First-principles data

MACE-MPA-0 (machine-learned potential) predicts that orthorhombic MoHfC in Pnma has a volume of 14.0 Å³/atom.
rev-vdW-DF2 predicts that monoclinic CdSn$_3$O$_4$ in Cm has a mean electron mass of 0.36 m_e.
PBEsol+D3(BJ) gives rhombohedral SrCa$_2$P$_2$O$_8$ in R$\bar{3}$m (+1.2% uniaxial strain along [0001]) a volume of 11.4 Å³/atom.
PBE gives tetragonal InYN$_2$ in P4/nmm (-0.75% biaxial strain in the (001) plane) a lattice constant a of 3.418 Å, a lattice constant c of 9.475 Å, a density of 6.954 g/cm³, a mean distance to the nearest neighbour of 2.322 Å, a shortest distance from N to its first shell of neighbours of 2.258 Å and a longest distance from N to its first shell of neighbours of 2.444 Å.
MACE-MPA-0+D3(BJ) (machine-learned potential) predicts that tetragonal SnTi$_2$SrO$_6$ in P4/mmm has a lowest optical phonon at the zone centre (negative if imaginary) of -163.1 cm⁻¹.
PBEsol predicts that monoclinic Sc$_2$GeSiO$_7$ in Cm has an energy of formation of -2.92 eV/atom.
PBEsol gives monoclinic NiCo$_2$IrSi$_8$ in C2/m an energy of formation of -0.56 eV/atom.
PBEsol gives antifluorite K2Se in Fm-3m (+3% biaxial strain in the (001) plane) a mean electron mass of 0.32 m_e.
PBE gives MgIn2As2 in R-3m a lowest optical phonon at the zone centre (negative if imaginary) of 52.30 cm⁻¹.
PBE predicts that cubic AlGd$_3$B in Pm$\bar{3}$m has a density of states within about 0.2 eV of the Fermi level of 1.107 states/eV per atom, a spin polarisation near the Fermi level of -61.37 % and a largest spin moment on one atom of 6.847 μB.
GW (G₀W₀@LDA) gives tetragonal HfO$_2$ in P4$_2$/nmc (+2% biaxial strain in the (001) plane) a computed smallest direct gap of 6.251 eV. Experimentally, unstrained HfO2 (phase not stated) has a smallest direct gap of 5.9 eV.
PET-MAD-S 1.6 (machine-learned potential) predicts that B12GeC2 in Cm (+1.2% uniaxial strain along [001]) has a volume of 8.1 Å³/atom.
PBE gives tetragonal Ir$_4$CuPd in P4/mmm a volume of 17.0 Å³/atom.
MS2 predicts that rhombohedral FeLaO$_3$ in R$\bar{3}$c (no spin) (remark: doubtful: it includes the strain energy of another functional's geometry) has an energy relative to the ferromagnetic start of 211.7 meV per Fe atom.
PBEsol predicts that Fe2CoNi in I-4m2 has a volume of 10.8 Å³/atom.
rVV10 predicts that orthorhombic Re$_3$WO$_{12}$ in Pmm2 (+1.6% uniaxial strain along [100]) has a lattice constant a of 3.835 Å, a lattice constant b of 3.794 Å, a lattice constant c of 13.87 Å, a density of 7.687 g/cm³, a mean distance to the nearest neighbour of 1.826 Å and a shortest distance from W to its first shell of neighbours of 1.713 Å.
PBE gives tetragonal SbGaP$_2$ in P$\bar{4}$m2 a density of states within about 0.2 eV of the Fermi level of 0.452 states/eV per atom and a mean Fermi velocity of 5.123 10⁵ m/s.
PBEsol predicts that orthorhombic Al$_4$VNbSc$_2$Sb$_4$ in C222 (+1.6% biaxial strain in the (010) plane, other dimensions held) has a density of states within about 0.4 eV of the Fermi level of 0.557 states/eV per atom, an energy relative to the unstrained cell of 6.531 meV/atom and a mean in-plane stress, positive in tension of 3.383 GPa.
B3LYP gives wurtzite CuI a computed band gap of 2.66 eV. In experiments on CuI (sphalerite, F-43m), the band gap is 2.95 eV (298 K, direct).
r²SCAN gives orthorhombic Ta$_2$HfGe$_6$ in C222 (-1% biaxial strain in the (100) plane) a density of states within about 0.2 eV of the Fermi level of 0.235 states/eV per atom, an energy relative to the unstrained cell of 4.323 meV/atom and a mean in-plane stress, positive in tension of -4.142 GPa.
PBEsol predicts that cubic Sr$_4$Te$_3$Se in Pm$\bar{3}$m (on the lattice of Ca4Te3Se) has a mean distance to the nearest neighbour of 3.103 Å and a mean distance from the Sr site to its 6 nearest neighbours of 3.103 Å.
PBEsol gives orthorhombic W$_5$Nb in Cmmm a longest distance from W to its first shell of neighbours of 3.216 Å.
PBE predicts that monoclinic NbTaNa$_2$O$_6$ in C2/c (remark: doubtful) has a mean electron mass of 2.50 m_e.
PBEsol predicts that beta-Y2Si2O7 in C2/m (+1.5% uniaxial strain along [010], other dimensions held) has an energy relative to the unstrained cell of 1.740 meV/atom and a uniaxial stress, positive in tension of 2.839 GPa.